Simulation summary

According to DFT (r2SCAN), the neutral silicon vacancy (Vac_Si) in hexagonal Si3V5 (32-atom supercell) (remark: doubtful: a missing or small moment may come from starting with too little spin, or none) has a DOS near EF (about ±0.4 eV) of 0.790 states/eV per atom.
At the DFT-PBEsol level, PtSi4TiZr2 [Pm, #6] (-2% biaxial strain in the (001) plane, indexed on the ordered cell) (remark: doubtful: the average over energy may be far from the value at the Fermi level itself, and can even change the other way) shows a DOS near EF (about ±0.4 eV) of 0.536 states/eV per atom.
At the DFT-PBE level, substitutional tantalum on the tungsten site (Ta_W) in hP12-B2W (25% Ta-doped) shows a DOS near EF (about ±0.4 eV) of 0.266 states/eV per atom.
According to DFT (LDA), MoS2Te2Ti [P-6m2, #187] (remark: doubtful) has a DOS near EF (about ±0.4 eV) of 0.578 states/eV per atom.